First-principles data

crystal & space group & case & theory & result \\
\hline
Pd2NiAu & P4/mmm & Ag substituting for Au, 25% Ag & r2SCAN & density of states N(E) averaged over approximately E$_F$ ± 0.4 eV 0.756 states/eV per atom; spin polarization near the Fermi level -64.58 %; total spin magnetic moment of the cell 6.264 μB; largest local magnetic moment (spin contribution) 1.119 μB \\
UPtGa & #189 & - & r2SCAN & density of states N(E) averaged over approximately E$_F$ ± 0.4 eV 0.973 states/eV per atom; spin polarization near the Fermi level 54.36 %; largest local magnetic moment (spin contribution) 2.331 μB \\
YNi$_4$Sn$_6$ & #121 & - & HSE12s & density of states N(E) averaged over approximately E$_F$ ± 0.4 eV 0.386 states/eV per atom \\
Sc$_4$FeRh$_3$ & #139 & - & TM & density of states N(E) averaged over approximately E$_F$ ± 0.4 eV 0.469 states/eV per atom \\